At the PBEsol level, In at the Zn position in monoclinic Zn<sub>2</sub>WO<sub>4</sub> [C2/c, #15] (1 in 8) shows a substitution energy of 0.51 eV.